Compound & Space group & Case & Functional & Remark & Electron work function [eV] \\
\hline
Ag2Sn & #139 & (100)-oriented surface, 5.5 Å thin film & HSE06 & - & 3.92 \\
PtV2Te6 & - & Cl substituting for Te (next to 1 Pt and 2 V) in a sheet, 1 in 18 & HSE06 & - & 5.39 \\
ZrAgAl & - & (001) thin film, thickness t ≈ 11 Å (ordered-cell indices), Hg substitution at the outermost Ag sites & PBEsol & - & 4.35 \\
Rh5Ni & #123 & (110)-oriented surface, 5.7 Å thin film & BEEF-vdW & - & 5.15 \\
YAsSe & #62 & (010)-oriented surface, 5.8 Å thin film & vdW-DF & - & 4.61 \\
TiPdCuIn & #216 & (110)-oriented surface, 11.1 Å thin film & TASK & - & 4.07 \\
VMo4Si3 & - & (101) thin film, thickness t ≈ 11 Å (ordered-cell indices), Nb substitution at the outermost Mo sites & HISS & - & 3.91 \\
BaPdInSn2 & - & (100) thin film, ca. 10 Å thick, in the ordered crystal's own setting & r2SCAN & - & 3.62 \\
LaCu2SnSb & #129 & (110)-oriented surface, 4.4 Å thin film & HSE06 & doubtful: the cells may differ in a second way, such as a distortion that only some of them made, so their differences needn't come from the stated change & 4.08 \\
Pd7SnGe2 & I4/mmm & (100) surface, 6.0 Å film & HISS & - & 4.64 \\
TiVMoCo & #99 & (110)-oriented surface, 6.4 Å thin film & optB86b-vdW & - & 4.58 \\
La2PdGe2 & #12 & (010)-oriented surface, 4.4 Å thin film & PBEsol & - & 2.67 \\
Co4Ni3 & #71 & (100)-oriented surface, 6.1 Å thin film & PBEsol & - & 4.56 \\
Nb6MoRu & #139 & (100)-oriented surface, 11.3 Å thin film & PBEsol & - & 4.44 \\
V8Sn & #139 & (101)-oriented surface, 5.8 Å thin film & r2SCAN & - & 3.77 \\
BaAu4As2 & #12 & (100)-oriented surface, 12.0 Å thin film & HSE06 & - & 3.95 \\
NbSn2 & #139 & (100)-oriented surface, 3.6 Å thin film & HSE06 & - & 4.33 \\
NdTeCl & - & (001) thin film, roughly 8 Å in thickness, outermost Te sites occupied by S & MS0 & - & 5.42 \\
Hf5Ru4Co & #123 & (101)-oriented surface, 6.3 Å thin film & r2SCAN & - & 3.63 \\
TiNbMoAl & #99 & (110)-oriented surface, 9.2 Å thin film & v2-sregTM & - & 4.74 \\
Y2ZnSn & #11 & (010)-oriented surface, 8.4 Å thin film & r2SCAN & - & 3.24 \\
ZrInSn2 & #123 & (110)-oriented surface, 5.5 Å thin film & PBEsol & - & 4.33 \\
CrMoAs2 & #26 & (010)-oriented surface, 12.5 Å thin film & PBEsol & - & 3.52 \\
ZrCo2P2 & - & (100) film, about 7 Å thick (on the ordered crystal's own axes) & HSE12 & doubtful & 4.47 \\